According to transition-state theory on optB88-vdW//r2SCAN+rVV10, the reaction OH* + Hacac → acac* + H2O (Hacac = acetylacetone (enol)) on amorphous HfO2 with 6.7 OH per nm² (1.19 nm² cell, gas at 10 Pa) (remark: not checked against measurements; one patch of a glass that a learned potential made) has an E$_a$,des of the gaseous product at 250 °C (Arrhenius) of 0.60 eV and a common logarithm of k$_{des}$ in s⁻¹ for the volatile product at 250 °C of 10.5.
According to HSE06 (relaxed in HSE06), interstitial Cl in amorphous In-Ga-Zn oxide (In:Ga:Zn = 2:1:1) (at a site where it rests at charge -1 as a chloride ion, with Cl bonded to In at 2.62 Å, In at 2.65 Å, In at 2.77 Å, In at 2.96 Å, In at 2.97 Å, Fermi level at the conduction band minimum, against ½Cl2) (remark: a learned potential made the glass; not checked against measurements; one site in one model) has a ΔE$_f$ (charge -1) of -0.15 eV.
At the r2SCAN+rVV10 level, La-doped, O-deficient tetragonal ZrO$_2$ (P42/nmc) with La on 6.25% of cation sites and compensating vacancies on 1.56% of O sites (film constrained in plane to the (001) net of the polar phase, biaxially strained by -3%, own lowest-energy orientation, alloy modeled by one Zr$_{30}$La$_2$O$_{63}$ SQS) shows a mean Born dynamical charge of La of 4.30 e, a mean Born dynamical charge of Zr of 5.42 e and a mean Born dynamical charge of O of -2.72 e.
At the HSE06 on r2SCAN+rVV10 geometries level, charge-compensated Ga/Sc co-doped polar orthorhombic ZrO$_2$ (Pca2_1) with Ga on 3.12% and Sc on 3.12% of cation sites and vacancies on 1.56% of O sites (zero stress, single Zr$_{30}$GaScO$_{63}$ SQS cell, homogeneous polarization switching with polar and spacer layers interchanged) shows a calculated band gap (at the transition state) of 5.20 eV.